First-principles data

C-site vacancy in the interface region of SiO₂ on a 4H-SiC(11̄00) substrate, 1.2 Å past interface 2 into 4H-SiC, position bonded to 4 silicon atoms
functional: HISS
remark: one site in one model; not converged with the cell's size; the same calculation in HSE06 missed its lab check
effective U for charge state +1: 0.29 eV

single oxygen vacancy near the interface between (100)-oriented orthorhombic HfO₂ and the amorphous SiO₂ beneath it, 4.5 Å from interface 2 on the orthorhombic HfO₂ side, site coordinated by 3 Hf
functional: HISS
remark: one site in one model; the same calculation in HSE06 missed its lab check
effective U for charge state +1: 0.56 eV
effective U for charge state 0: 1.40 eV
effective U for charge state -1: 0.02 eV

Hf-site Zn near the a-HfO₂/a-InGa₃Zn₂O₈ interface, a-HfO₂ side, 1.3 Å from interface 2, site with 6 O nearest neighbors
functional: HISS
remark: one site in one model; a broken-symmetry spin state; the same calculation in HSE06 missed its lab check
effective U for charge state 0: 0.67 eV

interstitial O atom in the vicinity of the a-HfO₂/a-InGaZn₄O₇ interface, distance to interface 2 = 4.0 Å, in a-InGaZn₄O₇, CN(O) = 1 at q = +2, CN(Zn) = 4 at q = -2
functional: r2SCAN
remark: one site in one model; the same calculation in HSE06 missed its lab check
effective U for charge state -1: -0.17 eV

O vacancy in the vicinity of the a-SiO₂/a-La₂O₃ interface, a-La₂O₃ side, 5.8 Å from interface 2, site with 3 La nearest neighbors
functional: HISS
remark: one site in one model; a lower structure may be missing; the same calculation in HSE06 missed its lab check
effective U for charge state +1: 0.41 eV

phosphorus vacancy in the vicinity of the interface between a pseudomorphic In₀.₅Ga₀.₅P layer and GaAs(001), 0.7 Å into In₀.₅Ga₀.₅P from interface no. 1, site having 3 Ga and 1 In atoms as bonding partners
functional: HSE06
remark: one site in one model; includes a wider rearrangement of the stack; not converged with the cell's size; this method missed its lab check
effective U for charge state -2: -0.03 eV

N at the O site near the SiO₂-on-Al₀.₂₅Ga₀.₇₅N polar-face interfaces, a-SiO₂/Al₀.₂₅Ga₀.₇₅N(0001̄) N-face, interface 2, 1.2 Å into the a-SiO₂, site bonded to 2 Si
functional: HSE06
remark: one site in one model; includes a wider rearrangement of the stack; not converged with the cell's size; this method missed its lab check
effective U for charge state +2: 1.14 eV
effective U for charge state +1: 2.36 eV
effective U for charge state 0: -1.10 eV

near-interface oxygen interstitial in HfO₂/SiO₂/strained Si₀.₅Ge₀.₅(001) (lattice-matched in plane to Si), 0.8 Å deep in a-SiO₂ from interface 1 (top (001) surface of Si₀.₅Ge₀.₅), bonded to 2 Si at q = 0, to 2 Si at q = -2
functional: HISS
remark: one site in one model; includes a wider rearrangement of the stack; its rebonding leaves an atom further out short of a bond; not converged with the cell's size; its depth differs with its charge; the same calculation in HSE06 missed its lab check
effective U for charge state -1: 0.46 eV

interstitial H near the interface of Al2O3 on Al0.25Ga0.75N(0001), 5.1 Å into the amorphous Al2O3 from interface 1, the Ga face, (0001), of Al0.25Ga0.75N against Al2O3, bonded to 1 O at charge +1, bonded to 2 Al at charge -1
functional: HISS
remark: one site in one model; the H stays a proton, with its electrons on the stack's own atoms; its depth differs with its charge; the same calculation in HSE06 missed its lab check
effective U for charge state 0: -3.64 eV

Ga on Hf's site near the interface of amorphous HfO2 on amorphous In3GaZn2O8, 5.8 Å into the amorphous HfO2 from interface 2, at a site bonded to 6 O
functional: r2SCAN
remark: one site in one model; involves a charge at which the stack's own anions bond to each other; the same calculation in HSE06 missed its lab check
effective U for charge state 0: -0.36 eV

an O vacancy near the interface of amorphous SiO2 on monolayer MoS2, 4.0 Å into the amorphous SiO2 from interface 2, at a site bonded to 2 Si
functional: r2SCAN+rVV10
remark: one site in one model; the same calculation in HSE06 missed its lab check
effective U for charge state +1: -0.25 eV

interstitial Si near the interface of SiO2 on Si(001) (model 3), 2.3 Å into amorphous SiO₂ from interface 1, bonded to 2 O + 2 Si at charge +2 and to 3 Si at charge -2
functional: HSE06
remark: one site in one model; includes a wider rearrangement of the stack; the defect moves or rebonds away from this site; not converged with the cell's size; its depth differs with its charge; this method missed its lab check
effective U for charge state +1: -1.75 eV
effective U for charge state 0: 4.34 eV
effective U for charge state -1: -0.46 eV

interstitial O near the interface of amorphous HfO2 on amorphous Al2O3, 5.5 Å into the amorphous Al2O3 from interface 1, bonded to 1 Al + 1 O at charge +1, bonded to 3 Al at charge -2
functional: HISS
remark: one site in one model; not converged with the cell's size; the same calculation in HSE06 missed its lab check
effective U for charge state -1: -0.21 eV

missing Si atom close to the Si₂N₂O/Si(001) heterointerface, 9.0 Å into Si from interface 2, 4-fold Si-coordinated site
functional: HISS
remark: one site in one model; a nearby site is lower; a lower state of another sort isn't counted; a broken-symmetry spin state; the same calculation in HSE06 missed its lab check
effective U for charge state +1: 0.18 eV

an O vacancy near the interface of HfO2 on Ge(001), 1.1 Å into the amorphous HfO2 from interface 2, the lower (001) face of Ge against HfO2, at a site bonded to 1 Ge + 1 Hf
functional: HISS
remark: one site in one model; includes a wider rearrangement of the stack; a nearby site is lower; a lower state of another sort isn't counted; not converged with the cell's size; the same calculation in HSE06 missed its lab check
effective U for charge state -1: -0.41 eV

Hf-site Zn near the a-HfO₂/a-InGaZnO₄ interface, a-HfO₂ side, 0.5 Å from interface 2, site with 8 O nearest neighbors
functional: TASK
remark: one site in one model; includes a wider rearrangement of the stack; involves a charge at which the stack's own anions bond to each other; not converged with the cell's size; the same calculation in HSE06 missed its lab check
effective U for charge state +1: 0.23 eV
effective U for charge state 0: 0.35 eV